| Crystal | Symmetry | System | Theory | Remark | Top optical phonon [cm⁻¹] |
|---|---|---|---|---|---|
| SrCdSSe | R3m | - | PBEsol | without LO-TO splitting | 217 |
| LaCdAsO | P4/nmm | same cell size and shape as LaZnAsO | LDA | without LO-TO splitting | 458 |
| InAl5As3Sb3 | P3m1 | - | SevenNet-l3i5 (machine-learned potential) | without LO-TO splitting | 346 |
| NaLi2F3 | I4/mmm | - | r2SCAN | without LO-TO splitting | 544 |
| Ge3C | R-3m | - | PET-OMat-S (machine-learned potential) | without LO-TO splitting | 835 |
| LuCoPO | P4/nmm | -1.5% biaxial strain parallel to (001) | PBEsol | without LO-TO splitting | 588 |
| Cu2PS4 | I-42m | - | PET-OMat-S (machine-learned potential) | without LO-TO splitting | 491 |
| Ca2Al2In | Immm | - | PBEsol | without LO-TO splitting | 309 |
| HfTiSi | P4/nmm | - | N12 | without LO-TO splitting | 357 |
| NiAs-type IrSn | - | (11-20) in-plane biaxial strain of +1.5%, no out-of-plane cell relaxation | PBEsol | without LO-TO splitting | 163 |
| CaAgGa2Si | Imm2 | - | PBEsol | without LO-TO splitting | 357 |
| Zr2NbCo6Sn3 | Immm | - | r2SCAN | without LO-TO splitting | 238 |